{"formula": "C7H7NO6Sr", "sg": "P-1", "case": "N vacancy", "xc": "HSE", "transition level above valence band (+1/0) [eV]": 0.59}
{"formula": "CuGeS7Y3", "sg": "No. 173", "case": "vacant Ge site", "xc": "HSE", "remark": "further charges may be stable", "transition level above valence band (+2/0) [eV]": 1.05, "transition level below conduction band (+2/0) [eV]": 1.81}
{"formula": "rhombohedral Bi2Se3", "case": "N incorporated on the Se sublattice, site 6c at 0 0 0.21", "xc": "HSE", "transition level above valence band (+3/-1) [eV]": 0.21, "transition level below conduction band (+3/-1) [eV]": 0.66}
{"formula": "β-B2O3", "sg": "No. 36", "case": "C incorporated on the O sublattice, site 8b at 0.21 0.13 0.35", "xc": "r2SCAN with HSE06 band edges", "remark": "further charges may be stable", "transition level above valence band (+4/0) [eV]": 1.46, "transition level below conduction band (+4/0) [eV]": 9.18}
{"formula": "Sr3WO6", "sg": "R-3", "case": "C on O's site, site 18f at 0.03 0.18 0.41", "xc": "r2SCAN with HSE06 band edges", "remark": "further charges may be stable", "transition level above valence band (+4/+3) [eV]": 0.76}
{"formula": "GeSnTe2", "sg": "No. 160", "case": "F incorporated on the Te sublattice, site 3a at 0 0 0.78", "xc": "HSE", "remark": "further charges may be stable", "transition level above valence band (+1/-1) [eV]": 0.02, "transition level below conduction band (+1/-1) [eV]": 0.26}
{"formula": "AlSiP", "sg": "P3m1", "case": "Ge on P's site, site 1c at 2/3 1/3 0.42", "xc": "HSE", "transition level above valence band (0/-1) [eV]": 0.40, "transition level below conduction band (0/-1) [eV]": 1.26}
{"formula": "Rb3Tl2I5", "sg": "C2/m", "case": "interstitial Rb", "xc": "r2SCAN+rVV10 with HSE06 band edges", "remark": "further charges may be stable", "transition level above valence band (+1/0) [eV]": 2.33, "transition level below conduction band (+1/0) [eV]": 1.48}
{"formula": "BaO11Ti5", "sg": "No. 14", "case": "native O interstitial", "xc": "r2SCAN with HSE06 band edges", "remark": "further charges may be stable", "transition level above valence band (+3/+2) [eV]": 1.37, "transition level below conduction band (+3/+2) [eV]": 2.92, "transition level above valence band (+2/0) [eV]": 1.38, "transition level below conduction band (+2/0) [eV]": 2.91}
{"formula": "rock-salt AlN", "case": "native Al interstitial", "xc": "HSE", "transition level above valence band (-1/-2) [eV]": 5.79, "transition level below conduction band (-1/-2) [eV]": 0.27, "transition level above valence band (-2/-3) [eV]": 5.84, "transition level below conduction band (-2/-3) [eV]": 0.22}
{"formula": "Mg3Al14O24", "sg": "Cm", "case": "interstitial Al", "xc": "r2SCAN with HSE06 band edges", "remark": "further charges may be stable", "transition level above valence band (+3/+1) [eV]": 5.55, "transition level below conduction band (+3/+1) [eV]": 0.88}
{"formula": "Bi2S2Te", "sg": "No. 160", "case": "native S interstitial", "xc": "HSE", "remark": "further charges may be stable", "transition level above valence band (+4/+2) [eV]": 0.54, "transition level below conduction band (+4/+2) [eV]": 0.62, "transition level above valence band (+2/0) [eV]": 0.56, "transition level below conduction band (+2/0) [eV]": 0.60}